Computed values

At the r2SCAN level, AuV [P4/mmm] shows a heat of formation of -0.08 eV per atom. At the MACE-MPA-0 (machine-learned potential) level, Ti10Mn8FeMo [I4/mmm] shows a lowest ω$_{opt}$(Γ) (< 0 if imaginary) of 59.05 cm^-1. At the r2SCAN level, C$_{12}$H$_{8}$Br$_{2}$CuN$_{4}$ [P$\bar{1}$] shows a maximum atom-resolved spin moment of 0.567 Bohr magnetons. At the HSE06 level, In$_{3}$Cs$_{3}$As$_{2}$ [R$\bar{3}$m] (in the Cs$_{3}$Li$_{3}$As$_{2}$ lattice) shows a theoretical bandgap energy of 0.00 eV.